corundum (alumina), Co-on-Al substitution (Co_Al), charge -2, spin 1, about C3 symmetry, nucleus: Al with 6 O at 1.77 to 2.02 Å, 3.18 Å from the atom with the most spin, mean of 3 alike by DFT-HSE06 (remark: the isotropic part lacks core polarization) -> aluminum-27 A-tensor principal value closest to zero 0.58 MHz, intermediate-magnitude principal value of the ²⁷Al hyperfine tensor -1.23 MHz, largest-magnitude principal value of the ²⁷Al hyperfine tensor -1.33 MHz